Simulation summary

Formula; Space group; Case; Method; Result
MnNiGe; P-62m; transition: Curie; PBE linear response, mean field; mean-field Curie temperature from linear-response theory 683 K
CsFe2F7; Cmmm; -; r²SCAN+U; "largest atom-resolved magnetic moment 4.03 μB; magnetic polarization J 0.00 T; energy of the lowest non-ferromagnetic order relative to the ferromagnetic state -124 meV per magnetic atom"
RuBe3; P63/mmc; -; GGA-PBE; "rigidity modulus 52.1 GPa; Young's modulus E 142 GPa"
Ce3Co7P5; I-4m2; -; GGA-PBE; "largest atom-resolved magnetic moment 1.63 μB; magnetic polarization J 0.29 T; abs(P(E_F)) 13 %; energy of the lowest non-ferromagnetic order relative to the ferromagnetic state 1 meV per magnetic atom"
GdHg2F8; I-42m; -; r2SCAN meta-GGA; "largest atom-resolved magnetic moment 6.82 μB; magnetic polarization J 0.42 T; abs(P(E_F)) 100 %; energy of the lowest non-ferromagnetic order relative to the ferromagnetic state 16 meV per magnetic atom"
LaPtAu; P4/nmm; -; r²SCAN+rVV10; "ρ 13.18 g/cm3; atomisation energy per atom 5.69 eV/atom; DOS(E_F) 0.358 per eV per atom"
Cs2Mg(CO3)2; R-3m; -; DD-r²SCANH with spin-orbit coupling; excess of the smallest direct bandgap over the fundamental bandgap at the DD-r2SCANH level 0.00 eV
KSi; I-43m; -; r2SCAN meta-GGA; clamped-ion permittivity ε_∞ computed with the r2SCAN functional 3.49